Calculated properties

An aluminum atom occupying a chromium lattice site (Al_Cr) in a sheet of GeCrTe3 (substitution level 1/6) was studied in GGA-PBE, where its M_tot per cell equals 15 μ_B and its maximum atom-resolved spin moment equals 3.537 μ_B. Within HSE, Ga4TeSe2S (P3m1, No. 156) is found to have a theoretical largest eigenvalue gap in the neighborhood of the Fermi level of 1.242 eV and a theoretical ε(lowest unoccupied) − ε(highest occupied) of 1.242 eV. An iodine atom occupying a sulfur lattice site (I_S) in Pt2STe2Se (P3m1, No. 156) (substitution level 1/4) was studied in r2SCAN+rVV10, where its average DOS within approximately ±0.4 eV of the Fermi level equals 0.320 states/eV per atom. a (110)-oriented chalcopyrite zinc germanium phosphide surface (I-42d, No. 122) (3.9 Å thick film) was studied in PET-OMat-S+D3(BJ) (machine-learned potential), where its E_surf equals 0.87 J/m^2.